Simulation summary

Task: estimate the transition-state theory on r2SCAN+rVV10 result for the reaction Si-CH3 + CH3OH → Si-OCH3 + CH4 of one molecule with one Si-CH3 bond in low-k organosilicate glass (SiCOH) with a 1:1 CH3:Si ratio (Si22C22O33H66 supercell) (attack at the Si of one SiO3C1 unit, 1.85 Å bond picked for low final-state energy, leaving C attached to 3 H and 1 Si at 111°, 111° and 112° to this bond) (remark: not checked against measurements; the glass is a bond-switching model; no tunnelling or back reaction).
Answer: decadic logarithm of the kinetic prefactor in s⁻¹ with the zero-point vibrational term at 900 °C 12.7

Q: What does rev-vdW-DF2 give for the TS geometry for migration of atomic nitrogen into the NbSi2(10-12) surface terminated by Si (9.8 atoms of N per nm² adsorbed (10 per cell), weakest-bound atom between its most favourable site at most 2.15 Å below the surface and its most favourable site 2.15–4.3 Å below, the others remaining on the surface) (remark: the layer reconstructs the surface, and other reconstructions may be lower)?
A: The largest shift in a host atom's position caused by all nitrogen atoms in the cell is 1.10 Å and the host deformation energy E_def (per cell, all N atoms combined) is 6.71 eV.

Task: estimate the DFT-r2SCAN result for diamond (Fd-3m) with 3.12% of the C atoms replaced by Sn (5.5×10²¹ cm⁻³) (regularly spaced neutral dopants, constrained to the pristine r2SCAN cell, no SO coupling) (remark: not checked against measurements).
Answer: host-band free-carrier count per dopant 0.00

Task: estimate the RPBE on rescaled r2SCAN geometries result for the B-H pair (interstitial B and interstitial H) in Mo (Im-3m) (108-site supercell, 3.88 Å apart, sharing no host neighbours, B beside 6 Mo, H beside 4 Mo) (remark: not checked against measurements).
Answer: binding energy Eb (positive values indicate an attractive interaction) 0.065 eV

Task: estimate the RPBE//rev-vdW-DF2 result for adsorbed SiH2Cl2 on Si-terminated NiSi2(111) carrying 15.6 pre-adsorbed Ni per nm² (A = 1.15 nm²) (remark: the same calculation in rev-vdW-DF2 missed its lab check on clean surfaces; an adsorbed state may be short-lived; it may split as it lands; it binds differently on the clean surface).
Answer: ΔΔE_ads vs. clean surface (positive = weaker binding) -1.04 eV

Task: estimate the r2SCAN+rVV10 result for the etch step F2(g) → F (on a further Si) + F (on the site's own Si), with the surface's Si-Si (the named bond) and Si-Si parted, and Si-H formed (the first reaction of F2 near the Si-Si back bond of (*Si)2SiF2; once the site has reacted with 1 HF) on Si(111) covered by 1 ML H (one per top Si atom) (cell area 1.15 nm²).
Answer: zero-point correction to the adsorption energy before reaction 0 eV and zero-point vibrational energy correction to the reaction energy, separated reactants to product 0.07 eV

Task: estimate the RPBE result for Mn_Al at the Σ3 (112)[1-10] STGB in L1₂ Al3Sc (solute coverage of 0.61 nm⁻²) (remark: not checked against measurements; the functionals disagree on the sign).
Answer: energy of segregation from the same kind of site in bulk Al3Sc to the most stable site (negative if bound) 0.04 eV

Task: estimate the PBEsol ΔSCF on r2SCAN+rVV10 geometries result for a surface Ti atom (bonded to 8 Si, and to O of the adsorbate; 0.1 Å above the adsorbate-free surface's top heavy atom) beside reacted W(CO)6 (split into C6O5W (on Si and Ti) and O (on Si and Ti)) on TiSi2(001) (Strukturbericht C54, clean surface) (surface coverage 0.64 nm⁻²) (remark: its lab check passed, but had no case like this; the thin slab distorts; the surface is metastable, as it has a lower form; its calibration, in a metal, may not carry over; other products may be lower).
Answer: EB(Ti 2p3/2) (EF = 0, calibrated to one experimental line) 453.91 eV

Q: What does DFT-r2SCAN give for a Zn atom (bonded to 5 O; 2.82 Å from the defect) at an O vacancy holding one H (charge -1; as H on metal; the missing O was bonded to 2 Ga and 1 Zn; nearest metals Ga at 1.5 Å, Ga at 1.6 Å, Zn at 2.0 Å, Ga at 3.5 Å and Zn at 3.5 Å) in non-crystalline In–Ga–Zn oxide with [In]:[Ga]:[Zn] = 1:3:2 (remark: such values missed their lab check; a learned potential made the glass; metals trap two of the electrons, and in HSE06 such forms are almost never as stable as charge +1)?
A: The ⁶⁷Zn quadrupolar coupling constant C_Q is -24.5 MHz and the EFG asymmetry parameter η is 0.08.

Task: estimate the optB88-vdW//rev-vdW-DF2 result for the elementary step MoCl4(ads) + H(ads) → MoCl3(ads) + HCl(ads) on the Si-terminated (110) surface of Mo5Si3 (remark: the same calculation in rev-vdW-DF2 missed its lab check; a bond is so stretched that an adsorbate may be little more than its pieces; the barrier may be far too high, as the path may not begin at the reactant's lowest pose; the path may not begin at the reactant's pose; only an estimate, as no saddle converged; further bonds break past the saddle).
Answer: barrier height from the separately adsorbed reactants 2.01 eV

Task: estimate the PBEsol ΔSCF on r2SCAN+rVV10 geometries result for a Cl atom (bonded to Ta of the surface; accepting an H bond from O) of reacted HCl (split into Cl (on Ta) and H (on O)) on a-Ta2O5 (4.7 OH/nm²) (surface coverage 0.79 nm⁻²) (remark: its lab check passed, but had no case like this; one small patch, and a learned potential made the glass; the surface is metastable, as it has a lower form; other products may be lower).
Answer: Cl 2p3/2 binding energy (referenced to the vacuum level of the adsorbate-free surface, calibrated to one measured line) 202.92 eV

Q: What does ωB97M-V//r2SCAN+rVV10 give for the ligand transfer F* + Htfac → tfac* + HF (tfac = trifluoroacetylacetonate), which hands tfac to a top Si atom (originally bonded to 3 O and 1 F) on α-cristobalite SiO2(101) with 4.9 F per nm² (1.63 nm² cell) (remark: not checked against measurements)?
A: The adsorption energy before reaction (negative if bound) is -0.59 eV, the reaction energy from the separated reactants to the adsorbed products, before desorption is 0.59 eV and the reaction energy ΔE = E(separated products) − E(separated reactants), lowest-energy surface structure found is 0.52 eV.

Q: What does r2SCAN ΔSCF on HSE06 geometries give for an O atom (bonded to 1 H at 0.97 Å, 1 Si at 1.68 Å and 1 Zr at 2.36 Å; bonded to the added H; 0.3 Å into the amorphous Hf0.5Zr0.5O2 from the SiO2/Hf0.5Zr0.5O2 interface nearest the channel's lower face) at interstitial H (charge +1; 1.0 Å into the amorphous Hf0.5Zr0.5O2 from the SiO2/Hf0.5Zr0.5O2 interface nearest the channel's lower face) in a stack of Hf0.5Zr0.5O2/SiO2 gate stack on Si(001) (remark: atoms' shifts narrowly missed their lab check; one small model of the interface; a final state kept from drawing electrons into an empty level; includes this model's interface dipole)?
A: The O 1s binding energy shift with respect to the average peak position within the amorphous SiO2 on top of the channel without the defect is 2.08 eV.

Q: What does ωB97M-V/C-PCM//B3LYP-D4 give for the reaction of the OH⁻ anion with Ge(SiH3)(OH)2–SiH3 (model compound for SiGe) that cleaves the Ge–Si linkage in water (2 additional explicit water molecules, 1 M etchant, associative mechanism) (remark: this method missed its lab check)?
A: The free energy of the pre-reaction complex with respect to the isolated reactants at 25 °C is -1.3 kJ mol⁻¹, the first transition-state free energy with respect to infinitely separated reactants (germanium–oxygen bond formation and hydrogen transfer, 25 °C) is 7.8 kJ mol⁻¹, the Gibbs energy change from the separated reactants to the first intermediate (adduct) at 25 °C is 4.2 kJ mol⁻¹, the free energy of the second transition state (Ge–Si bond breaking) relative to the isolated reactants at 25 °C is 42.0 kJ mol⁻¹, the G(INT2) − G(separated reactants) at 25 °C (bond broken, new group on the center) is 37.6 kJ mol⁻¹ and the relative Gibbs energy of the third transition state (hydrogen transfer, 25 °C, separated reactants = 0) is 49.5 kJ mol⁻¹.

Task: estimate the ωB97X-D3(BJ) result for the reactant complex of the gas-phase protolysis MoH2Cp2 + HBr → MoHCp2Br + H2 (in the singlet electronic state).
Answer: interatomic distance R(Mo-H) for the bond cleaved during the reaction 1.68 Å, Mayer bond order of the reaction's scissile Mo–H bond 0.81, interatomic distance R(H-Br) for the bond cleaved during the reaction 1.47 Å, Mayer bond order of the reaction's scissile H–Br bond 0.86, Mo–Br distance (bond formed in the reaction) 4.02 Å and molybdenum-bromine bond order from Mayer analysis for the bond that the reaction forms 0.05

Task: estimate the LAK on r2SCAN geometries result for a Ga atom (bonded to 4 O at 1.86 to 1.88 Å) in non-crystalline In–Ga–Zn oxide with [In]:[Ga]:[Zn] = 1:2:1 (quenched sample no. 7, free of defects) (remark: such values missed their lab check; a learned potential made the glass).
Answer: nuclear quadrupole coupling constant C_Q of ⁷¹Ga 13.3 MHz

Task: estimate the r2SCAN+rVV10 result for a C atom (bonded to 2 H, O and C) of intact adsorbed EtOH on aminated (001) surface of monoclinic HfO2 with 3.8 bridging NH2 and 3.8 bridging OH groups per nm² (surface coverage 0.95 nm⁻²) (remark: the surface is metastable, as it has a lower form).
Answer: minimum C–H bond length 1.09 Å, maximum C–H bond length 1.10 Å, bonded C–O distance 1.43 Å, bond length d(C-C) 1.51 Å and height z (z = 0 at the top heavy atom of the adsorbate-free surface) 2.1 Å

Q: What does r2SCAN-D4//rev-vdW-DF2 give for solid Mg2(dmamp)2(acac)2 (molecular crystal, space group P-1, 1 formula unit per primitive cell) (remark: the same calculation in rev-vdW-DF2 missed its lab check on differences between like compounds; melting and decomposition are ignored; this method overstates metal-organics' vapor pressures, on average over tenfold)?
A: The log10 of the 100 °C saturation vapor pressure in Pa is 1.7.

Task: estimate the PBE0-D3(BJ)//ωB97X-D3(BJ) result for the gas-phase silylation Rh(EtCp)(cod) + SiH4 → Rh(SiH3)(cod) + EtCpH (EtCpH: 1-ethylcyclopentadiene, cod: 1,5-cyclooctadiene) (remark: not checked against measurements).
Answer: enthalpy of reaction at 298 K 167.0 kJ mol⁻¹

Q: What does DD-PBE0 on HSE06 geometries give for a vacancy of Ge next to interstitial H in diamond-cubic Ge (Fd-3m) (at the measured lattice, charge 0, spin 1/2, about Cs symmetry, nucleus: Ge with 4 Ge at 2.45 to 2.47 Å, 4.17 Å from the atom with the most spin, mean of 2 alike) (remark: probably depends on the cell's size; sensitive to the k-mesh)?
A: The Voronoi spin population of the atom is 0.035 electrons.

Q: What does ωB97M-V//ωB97X-D3(BJ) give for the gas-phase dissociation PdCl2(cod)⁻ (rearranged) → PdCl(cod) + Cl⁻ (cod: 1,5-cyclooctadiene) (remark: not checked against measurements)?
A: The energy of dissociation at 0 K is 1.36 eV.

Q: What does rev-vdW-DF2 give for the reaction Ni(dmap)* → Ni(CH3N(CH3)CH2C(CH3)O)* + H* on Al-terminated NiAl(100) (dmap: 1-dimethylamino-2-propoxide) (remark: this method puts whole depositions too far uphill)?
A: The ΔE of reaction with adsorbates at infinite separation is 0.26 eV.

Task: estimate the DFT-PBEsol result for randomly distributed substitutional Re on Al sites in RuAl (ruthenium monoaluminide) (Pm-3m, no. 221) (defect-to-lattice-site ratio 11.8:100, corresponding to 24% of the aluminum positions).
Answer: electronic density of states at the Fermi energy, N(EF) 0.41 states/(eV atom)

Task: estimate the DD-PBE0 on HSE06 geometries result for a complex of Fe replacing Ga and N replacing O (FeGa–NO) in beta-gallium sesquioxide (charge +1, spin 5/2, on the Ga site with 6 O at a mean 2.00 Å and the O site with 3 Ga at a mean 1.87 Å, about Cs symmetry, nucleus: Fe with 5 O at 1.94 to 2.13 Å and 1 N at 2.09 Å, part of the defect and with the most spin).
Answer: Voronoi spin population of the atom 4.288 electrons